Compound; Space group; System; Method; Remark; Result
the gas-phase reaction Ta(CF3)F4 → Ta(CF3)F3 + F; -; -; a collision-limit estimate on ωB97M-V//PBE0-D3(BJ); not checked against measurements; "log10 of the upper-bound first-order rate constant (s⁻¹) in the high-pressure limit at 200 °C -45.6; log10 of the upper-bound first-order rate constant (s⁻¹) in the high-pressure limit at 300 °C -34.6; log10 of the upper-bound first-order rate constant (s⁻¹) in the high-pressure limit at 400 °C -27.0"
amorphous phase of In-Ga-Zn-O with 2:3:1 cation stoichiometry; -; "Ga atom (bonded to 4 O; to 5 O without the defect; 3.42 Å from the defect) at an O vacancy (charge +2; the missing O was bonded to 1 In and 2 Ga; nearest metals Ga at 2.4 Å, In at 2.5 Å, Ga at 3.4 Å, In at 3.4 Å and Ga at 3.4 Å)"; r2SCAN meta-GGA; "such values missed their lab check; a learned potential made the glass; includes a lasting rearrangement of the glass; the sign means little, as η is near 1"; "gallium-71 quadrupolar coupling C_Q -11.6 MHz; asymmetry η_Q of the quadrupole coupling tensor 0.90"
protolytic ligand substitution of HfF4(g) with CH3C(O)OH(g) that produces Hf(CH3C(O)O)F3(g) and releases HF(g); -; -; PBE0-D3(BJ)//ωB97X-D3(BJ); the same calculation in ωB97M-V missed its lab check on transition metals' reaction enthalpies; heat of reaction ΔH at 298 K 0.2 kJ mol⁻¹
4H-SiC; P63mc; Ge on Si's site next to a vacancy of C, on the hexagonal site of Si and the quasi-cubic site of C, net spin 1 μB at charge +1 and 0 μB at charge 0; HSE06 hybrid DFT; "from an extrapolated curve; such barriers missed their lab check, and real ones can be far lower"; classical thermal barrier for electron capture from the 1D configuration-coordinate model, starting charge state +1 0.34 eV